crystal & case & theory & remark & result \\
\hline
gaseous Zn(OAc) & name: (acetato)zinc & B2GP-PLYP-D3(BJ)//ωB97X-D3(BJ) & not checked against measurements & vertical ionisation energy (VIE) 8.19 eV; adiabatic ionization energy (AIE) 7.97 eV; electron affinity (vertical) 1.30 eV; electron affinity (adiabatic, anion rearranged) 1.79 eV; anion vertical detachment energy (after anion rearrangement) 2.51 eV \\
gaseous TaCl2(OMe) & name: dichloro(methoxo)tantalum & ωB97M-V//ωB97X-D3(BJ) & not checked against measurements; spin-contaminated & vertical ionisation energy (VIE) 7.10 eV; adiabatic ionization energy (AIE) 6.98 eV; electron affinity (vertical) 0.48 eV; adiabatic electron affinity (AEA) 0.76 eV \\
gaseous Ru(allyl)2(CO)2 & name: bis(allyl)dicarbonylruthenium & B2GP-PLYP-D3(BJ)//ωB97X-D3(BJ) & not checked against measurements & vertical ionisation energy (VIE) 8.44 eV; adiabatic ionization energy (AIE) 7.68 eV; electron affinity (adiabatic, anion rearranged) 0.29 eV; anion vertical detachment energy (after anion rearrangement) 1.76 eV \\
gaseous TaOCl2 & name: dichlorooxotantalum & B2GP-PLYP-D3(BJ)//ωB97X-D3(BJ) & not checked against measurements & vertical ionisation energy (VIE) 9.05 eV; adiabatic ionization energy (AIE) 8.59 eV; electron affinity (vertical) 1.83 eV; adiabatic electron affinity (AEA) 1.90 eV; vertical electron detachment energy of the anion 1.96 eV \\